## R-3 Ba2BiSbO6(0001) on top of P63/mmc WS2(0001)
r2SCAN+rVV10 with HSE06 band edges results
valence-band edge of Ba2BiSbO6 above that of WS2: 1.13 eV
conduction-band edge of Ba2BiSbO6 above that of WS2: 2.33 eV

## Pnma CaTiO3(001) on top of I-42d CuGaS2(110), coincidence cell 2
r2SCAN+rVV10 with HSE06 band edges results
valence-band edge of CaTiO3 above that of CuGaS2: -2.88 eV
conduction-band edge of CaTiO3 above that of CuGaS2: -1.14 eV

## P-1 CaGe2O5(100) on top of P-3m1 CaMg2N2(10-11)
r2SCAN+rVV10 with HSE06 band edges results
valence-band edge of CaGe2O5 above that of CaMg2N2: -2.72 eV
conduction-band edge of CaGe2O5 above that of CaMg2N2: -1.36 eV

## F-43m GaP(110) on top of F-43m AlSb(110)
r2SCAN+rVV10 with HSE06 band edges results
valence-band edge of GaP above that of AlSb: -0.498 eV
conduction-band edge of GaP above that of AlSb: 0.160 eV